Simulation summary

compound & case & functional & remark & defect transition level (+1/-1) above E$_V$ of Si$_{0.25}$Ge$_{0.75}$ [eV] & E$_c$ − E(+1/-1), Si$_{0.25}$Ge$_{0.75}$ [eV] & +1/-1 CTL referenced to the VBM of amorphous SiO$_2$ [eV] & CTL (+1/-1) depth below the a-SiO$_2$ CBM [eV] \\
\hline
interstitial H near the interface of SiO2 on relaxed Si0.25Ge0.75(001) & d = 0.4 Å from interface 1 into Si$_{0.25}$Ge$_{0.75}$, q = +1: 2 Si neighbours, q = -1: 1 Si neighbours & hybrid DFT (HSE06) & one site in one model; its rebonding leaves an atom further out short of a bond; this method missed its lab check & 0.49 & 0.34 & 4.85 & 2.63 \\